Computed values

SrTaP2O8 (C2/m) | WC | mean density of states in a window of roughly ±0.4 eV centred on E_F: 0.408 states/eV per atom
InGeSb (P213), on the lattice of AuGeSb | r²SCAN | mean density of states in a window of roughly ±0.4 eV centred on E_F: 0.524 states/eV per atom
MgCdSc8Zr2 (I4/mmm), +1.6% biaxial strain in the (110) plane, other dimensions held | HSE | mean density of states in a window of roughly ±0.4 eV centred on E_F: 1.059 states/eV per atom | energy relative to the unstrained structure: 5.860 meV atom⁻¹ | mean in-plane normal stress in the tension-positive convention: 2.324 GPa
Y8Si5C (I-4) | rMS-RPBEl | mean density of states in a window of roughly ±0.4 eV centred on E_F: 0.359 states/eV per atom
Ga2PN (P4/mmm) | r²SCAN | mean density of states in a window of roughly ±0.4 eV centred on E_F: 0.366 states/eV per atom | maximum zone-centre phonon frequency ω_max of the modelled cell: 407.5 cm⁻¹
CoSn (Cmcm) | HSE | mean density of states in a window of roughly ±0.4 eV centred on E_F: 0.413 states/eV per atom | maximum zone-centre phonon frequency ω_max of the modelled cell: 259.1 cm⁻¹
SrMgZnAgSi2 (Cm) | HSE | mean density of states in a window of roughly ±0.4 eV centred on E_F: 0.280 states/eV per atom
Zr2Ta2AgAu (P4mm) | HSE | mean density of states in a window of roughly ±0.4 eV centred on E_F: 0.684 states/eV per atom | alloy formation enthalpy from the P4/nmm parent compounds ZrTaAg and ZrTaAu: -1.858 meV atom⁻¹